formula & space group & case & theory & result \\
\hline
In4NAs3 & P21 & Sn substituting for In (site 2 of 4), 1 in 16 & r2SCAN & net spin moment of the cell 0.939 μB; largest spin moment on one atom 0.137 μB \\
ScHf2Si2 & P4/mbm & (100) surface, 10.5 Å film & HSE06 & density of states within about 0.2 eV of the Fermi level 0.637 states/eV per atom \\